First-principles data

Formula & Symmetry & System & Method & Result \\
\hline
HfTaC2 & R-3m & (10-10) surface, 4.6 Å film & DFT (PBEsol) & density of states within about 0.2 eV of the Fermi energy 0.566 states/eV per atom \\
fcc La & Fm3̄m & - & r2SCAN meta-GGA & density of states within about 0.2 eV of the Fermi energy 1.810 states/eV per atom; Fermi velocity averaged over the Fermi surface 4.146 10⁵ m/s \\
Nb₂AsP & Imm2 & (0 1 0)-oriented surface, d_slab = 6.8 Å & DFT (PBE) & density of states within about 0.2 eV of the Fermi energy 0.567 states/eV per atom \\
CoFe & - & (110) surface slab, film thickness ~10 Å & DFT (PBE) & density of states within about 0.2 eV of the Fermi energy 0.657 states/eV per atom; degree of spin polarisation around EF -55.18 %; maximum spin magnetic moment on a single atom 2.848 Bohr magnetons \\